Formula, Space group, Method, Density of states within about 0.4 eV of the Fermi level [states/eV per atom]
Mg2CdZn3Te6, P3m1, PBEsol, 0.375